Crystal  Case  Functional  Remark  Result
water-phase oxidation of Si-H in the SiGe model cluster SiH2(GeH3)-H by H2O2 with HCl  3 further explicit waters, etchant at 1 mol/L, its parts already together, one-step oxidation  PBE0-D3(BJ)/SMD//B3LYP-D4  this method missed its lab check  Gibbs energy of the reactant complex relative to the separated reactants (25 °C) 29.4 kJ/mol; Gibbs energy of the transition state relative to the separated reactants (Si-O forms, H-O forms, Si-H breaks, O-O breaks and H transfer, 25 °C) 118.8 kJ/mol; Gibbs energy of the product complex relative to the separated reactants (25 °C) -402.3 kJ/mol
Sc-N bond breaking by F⁻(aq) in ScN modeled as a ScF2(H2O)-NHSc(OH)2(H2O) cluster  3 further explicit waters, etchant at 1 mol/L, a path on which the metal first binds the new group  PBE0-D3(BJ)/SMD//B3LYP-D4  this method missed its lab check; includes the metal's uptake of water; the metal may hold too few waters; forms with a further bridge, which can be much lower, were left out  Gibbs energy of the reactant complex relative to the separated reactants (25 °C) -51.0 kJ/mol; Gibbs energy of the first transition state relative to the separated reactants (Sc-F forms, 25 °C) -11.2 kJ/mol; Gibbs energy of the intermediate relative to the separated reactants (with the bond whole and a new group other than water on the metal, 25 °C) -73.0 kJ/mol; Gibbs energy of the second transition state relative to the separated reactants (Sc-N breaks and H transfer, 25 °C) -21.0 kJ/mol; Gibbs energy of the product complex relative to the separated reactants (25 °C) -135.4 kJ/mol
water-induced Si–O bond rupture in a low-κ organosilicate modeled as a Si(CH3)(OH)2-OSiH3 cluster in aqueous solution  4 further explicit waters, in pure water, associative path  PBE0-D3(BJ)/SMD//B3LYP-D4  this method missed its lab check  Gibbs energy of the reactant complex relative to the separated reactants (25 °C) 7.1 kJ/mol; Gibbs energy of the first transition state relative to the separated reactants (Si-O forms and 2 H transfers, 25 °C) 91.0 kJ/mol; Gibbs energy of the intermediate relative to the separated reactants (adduct, 25 °C) 93.9 kJ/mol; Gibbs energy of the second transition state relative to the separated reactants (Si-O breaks and H transfer, 25 °C) 99.0 kJ/mol; Gibbs energy of the product complex relative to the separated reactants (25 °C) 21.0 kJ/mol
Sc-O bond scission by aqueous OH⁻ in Sc(OH)2(H2O)-OSi(OH)3 (a model cluster for Sc silicate)  3 further explicit waters, etchant at 1 mol/L, hydrolysis  ωB97M-V/C-PCM//B3LYP-D4  this method missed its lab check; includes the metal's uptake of water; the metal may hold too few waters; forms with a further bridge, which can be much lower, were left out  Gibbs energy of the reactant complex relative to the separated reactants (25 °C) -90.1 kJ/mol; Gibbs energy of the transition state relative to the separated reactants (Sc-O breaks, 25 °C) -42.7 kJ/mol; Gibbs energy of the product complex relative to the separated reactants (25 °C) -77.2 kJ/mol
aqueous-phase Si–N bond scission by H3PO4 + H3O⁺ in the SiCN model cluster Si(CH3)2(NH2)-NHSiH3  3 further explicit waters, etchant at 1 mol/L, its parts already together, associative path  ωB97M-V/SMD//B3LYP-D4  this method missed its lab check  Gibbs energy of the reactant complex relative to the separated reactants (25 °C) -38.2 kJ/mol; Gibbs energy of the first intermediate relative to the separated reactants (adduct, 25 °C) -33.9 kJ/mol; Gibbs energy of the second transition state relative to the separated reactants (H transfer, 25 °C) -23.4 kJ/mol; Gibbs energy of the second intermediate relative to the separated reactants (adduct, 25 °C) -60.4 kJ/mol; Gibbs energy of the third transition state relative to the separated reactants (Si-N breaks, 25 °C) -53.8 kJ/mol; Gibbs energy of the product complex relative to the separated reactants (25 °C) -83.4 kJ/mol
Si-O bond breaking by aqueous F⁻/NH4⁺ etchant in the Si(CH3)(OH)2-OSi(OH)3 cluster model of low-k carbon-doped oxide  3 further explicit waters, etchant at 1 mol/L, its parts already together, associative path  ωB97M-V/SMD//B3LYP-D4  this method missed its lab check  Gibbs energy of the reactant complex relative to the separated reactants (25 °C) 4.0 kJ/mol; Gibbs energy of the first transition state relative to the separated reactants (Si-F forms, 25 °C) 48.8 kJ/mol; Gibbs energy of the intermediate relative to the separated reactants (adduct, 25 °C) 39.9 kJ/mol; Gibbs energy of the second transition state relative to the separated reactants (Si-O breaks, 25 °C) 58.3 kJ/mol; Gibbs energy of the product complex relative to the separated reactants (25 °C) 30.9 kJ/mol
the aqueous oxidation of the Si-Sb bond of Si(OH)3-SbH2 (a cluster model of antimony-doped silicon) by peracetic acid  3 further explicit waters, etchant at 1 mol/L, one-step oxidation  LC-ωPBE-D3(BJ)/SMD//B3LYP-D4  this method missed its lab check  Gibbs energy of the reactant complex relative to the separated reactants (25 °C) 21.8 kJ/mol; Gibbs energy of the transition state relative to the separated reactants (Si-O forms, Sb-O forms, Si-Sb breaks, O-O breaks and H transfer, 25 °C) 77.7 kJ/mol; Gibbs energy of the product complex relative to the separated reactants (25 °C) -421.1 kJ/mol
the aqueous oxidation of the Si-Si bond of SiH2F-SiH3 (a cluster model of silicon) by H2O2 with F⁻  3 further explicit waters, etchant at 1 mol/L, its parts already together, multistep oxidation  ωB97M-V/SMD//B3LYP-D4  this method missed its lab check  Gibbs energy of the reactant complex relative to the separated reactants (25 °C) 12.9 kJ/mol; Gibbs energy of the intermediate relative to the separated reactants (adduct, 25 °C) 12.9 kJ/mol; Gibbs energy of the second transition state relative to the separated reactants (Si-O forms, Si-Si breaks, O-O breaks and 2 H transfers, 25 °C) 53.0 kJ/mol; Gibbs energy of the product complex relative to the separated reactants (25 °C) -549.1 kJ/mol
aqueous-phase Mo–O bond scission by HF + H3O⁺ in the MoO3 model cluster MoO2(OH)-OMoO2OH  3 further explicit waters, etchant at 1 mol/L, its parts already together, a path on which the metal first binds the new group  LC-ωPBE-D3(BJ)/SMD//B3LYP-D4  this method missed its lab check; includes the metal's uptake of water; the metal may hold too few waters; forms with a further bridge, which can be much lower, were left out  Gibbs energy of the reactant complex relative to the separated reactants (25 °C) 21.1 kJ/mol; Gibbs energy of the first transition state relative to the separated reactants (Mo-F forms, 25 °C) 20.5 kJ/mol; Gibbs energy of the first intermediate relative to the separated reactants (with the bond whole and a new group other than water on the metal, 25 °C) -16.1 kJ/mol; Gibbs energy of the second intermediate relative to the separated reactants (with the bond whole and a new group other than water on the metal, 25 °C) 6.1 kJ/mol; Gibbs energy of the product complex relative to the separated reactants (25 °C) -0.9 kJ/mol
aqueous WO2(OH)-OWO2OH + HF2⁻ reaction (W–O cleavage, WO3 cluster model)  2 further explicit waters, etchant at 1 mol/L, a path on which the metal first binds the new group  ωB97M-V/C-PCM//B3LYP-D4  this method missed its lab check; includes the metal's uptake of water; the metal may hold too few waters; forms with a further bridge, which can be much lower, were left out  Gibbs energy of the reactant complex relative to the separated reactants (25 °C) -75.9 kJ/mol; Gibbs energy of the first transition state relative to the separated reactants (W-F forms, 25 °C) -72.0 kJ/mol; Gibbs energy of the first intermediate relative to the separated reactants (with the bond whole and a new group other than water on the metal, 25 °C) -94.3 kJ/mol; Gibbs energy of the second transition state relative to the separated reactants (W-F forms and H transfer, 25 °C) -99.9 kJ/mol; Gibbs energy of the second intermediate relative to the separated reactants (with the bond whole and a new group other than water on the metal, 25 °C) -144.4 kJ/mol; Gibbs energy of the product complex relative to the separated reactants (25 °C) -119.6 kJ/mol
Ti-N cleavage by aqueous HF2⁻ etchant on surface-oxidized Ti nitride (surface cluster model TiF3-NHTi(OH)3)  3 further explicit waters, etchant at 1 mol/L, a path on which the metal first binds the new group  ωB97M-V/SMD//B3LYP-D4  this method missed its lab check; includes the metal's uptake of water; the metal may hold too few waters; forms with a further bridge, which can be much lower, were left out  Gibbs energy of the reactant complex relative to the separated reactants (25 °C) -82.7 kJ/mol; Gibbs energy of the first transition state relative to the separated reactants (Ti-F forms and H transfer, 25 °C) -54.2 kJ/mol; Gibbs energy of the intermediate relative to the separated reactants (with the bond whole and a new group other than water on the metal, 25 °C) -113.3 kJ/mol; Gibbs energy of the second transition state relative to the separated reactants (Ti-N breaks, 25 °C) -64.1 kJ/mol; Gibbs energy of the product complex relative to the separated reactants (25 °C) -205.3 kJ/mol
Si–H bond scission by HF(aq) in the Si(SiH3)3–H cluster model of Si  4 further explicit waters, etchant at 1 mol/L, associative path  ωB97M-V/SMD//B3LYP-D4  this method missed its lab check  Gibbs energy of the reactant complex relative to the separated reactants (25 °C) 29.5 kJ/mol; Gibbs energy of the intermediate relative to the separated reactants (adduct, 25 °C) 81.4 kJ/mol; Gibbs energy of the second transition state relative to the separated reactants (Si-H breaks and H transfer, 25 °C) 92.5 kJ/mol; Gibbs energy of the product complex relative to the separated reactants (25 °C) -22.0 kJ/mol
the aqueous cleavage of the Si-H bond of SiH2(NH2)-H (a cluster model of hydrogen-rich nitride or polysilazane) by OH⁻  3 further explicit waters, etchant at 1 mol/L, associative path  ωB97M-V/SMD//B3LYP-D4  this method missed its lab check  Gibbs energy of the reactant complex relative to the separated reactants (25 °C) 30.5 kJ/mol; Gibbs energy of the first transition state relative to the separated reactants (Si-O forms, 25 °C) 45.0 kJ/mol; Gibbs energy of the first intermediate relative to the separated reactants (adduct, 25 °C) 21.4 kJ/mol; Gibbs energy of the second transition state relative to the separated reactants (H transfer, 25 °C) 39.4 kJ/mol; Gibbs energy of the second intermediate relative to the separated reactants (adduct, 25 °C) 9.4 kJ/mol; Gibbs energy of the third transition state relative to the separated reactants (Si-O forms, 25 °C) 40.7 kJ/mol
the aqueous cleavage of the Si-H bond of SiH3-H by water (helped by H3PO4)  3 further explicit waters, etchant at 1 mol/L, direct path with no adduct  ωB97M-V/SMD//B3LYP-D4  this method missed its lab check  Gibbs energy of the reactant complex relative to the separated reactants (25 °C) 27.2 kJ/mol; Gibbs energy of the transition state relative to the separated reactants (Si-O forms, Si-H breaks and 4 H transfers, 25 °C) 130.3 kJ/mol; Gibbs energy of the product complex relative to the separated reactants (25 °C) -32.0 kJ/mol
HF2⁻ etching of the Sn–O bond in Sn(OH)3–OZn(OH)(H2O)2 in aqueous solution, as a cluster model of an oxide of In, Ga, Zn or Sn such as IGZO or ITO  3 further explicit waters, etchant at 1 mol/L, a path on which the metal first binds the new group  LC-ωPBE-D3(BJ)/SMD//B3LYP-D4  this method missed its lab check; includes the metal's uptake of water; the metal may hold too few waters; forms with a further bridge, which can be much lower, were left out  Gibbs energy of the reactant complex relative to the separated reactants (25 °C) -95.4 kJ/mol
aqueous etch step in which H3PO4 breaks the Si-O bond of the Ti-silicate cluster Si(OH)3-OTi(OH)3  3 further explicit waters, etchant at 1 mol/L, associative path  LC-ωPBE-D3(BJ)/SMD//B3LYP-D4  this method missed its lab check; includes the metal's uptake of water; the metal may hold too few waters; forms with a further bridge, which can be much lower, were left out  Gibbs energy of the reactant complex relative to the separated reactants (25 °C) -16.5 kJ/mol; Gibbs energy of the first transition state relative to the separated reactants (Si-O forms, 25 °C) 23.5 kJ/mol; Gibbs energy of the intermediate relative to the separated reactants (adduct, 25 °C) 17.5 kJ/mol; Gibbs energy of the second transition state relative to the separated reactants (Si-O breaks, 25 °C) 37.7 kJ/mol; Gibbs energy of the product complex relative to the separated reactants (25 °C) -0.7 kJ/mol
Ge(OH)3–OGe(OH)3 + H2O (aqueous Ge–O cleavage, GeO2 cluster model)  2 further explicit waters, in pure water, associative path  PBE0-D3(BJ)/SMD//B3LYP-D4  this method missed its lab check  Gibbs energy of the reactant complex relative to the separated reactants (25 °C) 0.6 kJ/mol; Gibbs energy of the first transition state relative to the separated reactants (Ge-O forms, 25 °C) 32.2 kJ/mol; Gibbs energy of the first intermediate relative to the separated reactants (adduct, 25 °C) 25.1 kJ/mol; Gibbs energy of the second intermediate relative to the separated reactants (adduct, 25 °C) 54.5 kJ/mol; Gibbs energy of the product complex relative to the separated reactants (25 °C) 3.6 kJ/mol
aqueous cleavage of the Hf-O bond of Hf(OH)3-OAl(OH)2(H2O) (a cluster model of doped or mixed HfO2) by H3PO4  3 further explicit waters, etchant at 1 mol/L, a path on which the metal first binds the new group  r2SCAN-D4/SMD//B3LYP-D4  this method missed its lab check; includes the metal's uptake of water; the metal may hold too few waters; forms with a further bridge, which can be much lower, were left out  Gibbs energy of the reactant complex relative to the separated reactants (25 °C) -96.1 kJ/mol; Gibbs energy of the first transition state relative to the separated reactants (Hf-O forms, 25 °C) -71.0 kJ/mol; Gibbs energy of the intermediate relative to the separated reactants (with the bond whole and a new group other than water on the metal, 25 °C) -121.2 kJ/mol; Gibbs energy of the second transition state relative to the separated reactants (Hf-O breaks, 25 °C) -86.8 kJ/mol; Gibbs energy of the product complex relative to the separated reactants (25 °C) -124.2 kJ/mol
Ge(OH)3-OGe(OH)3 + HF2⁻ + NH4⁺ reaction (aqueous, Ge-O cleavage, GeO2 cluster model)  3 further explicit waters, etchant at 1 mol/L, its parts already together, associative path  r2SCAN-D4/SMD//B3LYP-D4  this method missed its lab check  Gibbs energy of the reactant complex relative to the separated reactants (25 °C) -7.6 kJ/mol
Si–O bond scission of Si(OH)2–O by HF together with H3PO4 in water, cyclic Si(OH)2O(SiH2O) (cluster model for strained SiO2)  3 further explicit waters, etchant at 1 mol/L, its parts already together, associative path  ωB97M-V/C-PCM//B3LYP-D4  this method missed its lab check  Gibbs energy of the reactant complex relative to the separated reactants (25 °C) 11.1 kJ/mol; Gibbs energy of the first transition state relative to the separated reactants (Si-F forms and H transfer, 25 °C) 22.9 kJ/mol; Gibbs energy of the intermediate relative to the separated reactants (adduct, 25 °C) -16.2 kJ/mol; Gibbs energy of the product complex relative to the separated reactants (25 °C) -97.0 kJ/mol
the aqueous oxidation of the Si-H bond of SiH(SiH3)2-H (a cluster model of silicon) by HO2⁻  6 further explicit waters, etchant at 1 mol/L, multistep oxidation  PBE0-D3(BJ)/SMD//B3LYP-D4  this method missed its lab check  Gibbs energy of the reactant complex relative to the separated reactants (25 °C) 23.8 kJ/mol; Gibbs energy of the first transition state relative to the separated reactants (Si-O forms, 25 °C) 47.5 kJ/mol; Gibbs energy of the intermediate relative to the separated reactants (adduct, 25 °C) 33.6 kJ/mol; Gibbs energy of the second transition state relative to the separated reactants (H-O forms, Si-H breaks and O-O breaks, 25 °C) 77.4 kJ/mol; Gibbs energy of the product complex relative to the separated reactants (25 °C) -402.4 kJ/mol
the aqueous oxidation of the Al-N bond of Al(OH)2(H2O)-NH2 (a cluster model of AlN) by Br2  3 further explicit waters, etchant at 1 mol/L, multistep oxidation  PBE0-D3(BJ)/SMD//B3LYP-D4  this method missed its lab check; includes the metal's uptake of water; the metal may hold too few waters  Gibbs energy of the reactant complex relative to the separated reactants (25 °C) 21.6 kJ/mol; Gibbs energy of the first transition state relative to the separated reactants (N-Br forms, 25 °C) 91.7 kJ/mol; Gibbs energy of the first intermediate relative to the separated reactants (with the bond whole and no new group other than water on the metal, 25 °C) 21.2 kJ/mol; Gibbs energy of the second intermediate relative to the separated reactants (with the bond whole and no new group other than water on the metal after the oxidant has split, 25 °C) 12.4 kJ/mol; Gibbs energy of the product complex relative to the separated reactants (25 °C) 0.5 kJ/mol
rupture of the Si–O linkage of Si(OSiH3)(OH)F-OSiH3 (a molecular model of SiO2) in water on attack by HO2⁻ (whose O–O linkage stays intact)  3 further explicit waters, etchant at 1 mol/L, associative path  ωB97M-V/C-PCM//B3LYP-D4  this method missed its lab check  Gibbs energy of the reactant complex relative to the separated reactants (25 °C) -32.3 kJ/mol; Gibbs energy of the first transition state relative to the separated reactants (Si-O forms, 25 °C) 4.3 kJ/mol; Gibbs energy of the intermediate relative to the separated reactants (adduct, 25 °C) -27.5 kJ/mol; Gibbs energy of the second transition state relative to the separated reactants (Si-O breaks, 25 °C) 28.9 kJ/mol; Gibbs energy of the product complex relative to the separated reactants (25 °C) -4.6 kJ/mol
aqueous-phase oxidation of Al(OH)2(H2O)-PH2 (a model cluster for AlP) with Br2 at the Al-P bond  3 further explicit waters, etchant at 1 mol/L, multistep oxidation  PBE0-D3(BJ)/SMD//B3LYP-D4  this method missed its lab check; includes the metal's uptake of water; the metal may hold too few waters  Gibbs energy of the reactant complex relative to the separated reactants (25 °C) -3.2 kJ/mol; Gibbs energy of the intermediate relative to the separated reactants (with the bond whole and no new group other than water on the metal after the oxidant has split, 25 °C) -195.4 kJ/mol; Gibbs energy of the product complex relative to the separated reactants (25 °C) -327.9 kJ/mol